HSE06 on r²SCAN geometries run on amorphous ternary oxide containing indium and gallium in a mole ratio of 1 to 5, Ga atom (with a share of the trapped electrons; neighbours O at 1.80, 1.92 and 2.10 Å; nearest metal Ga at 2.45 Å; 1.82 Å from the defect) at an O vacancy holding one H (charge -1; as H on metal; the missing O was bonded to 1 In and 2 Ga; nearest metals Ga at 1.3 Å, Ga at 1.8 Å, In at 2.4 Å, Ga at 3.1 Å and Ga at 3.6 Å) (remark: such values missed their lab check; a learned potential made the glass; the structure isn't a minimum in HSE06; it may ionize in a larger cell; metals trap two of the electrons, and in HSE06 such forms are almost never as stable as charge +1) finished: ⁷¹Ga QCC (C_Q) = -43.9 MHz, EFG tensor asymmetry = 0.60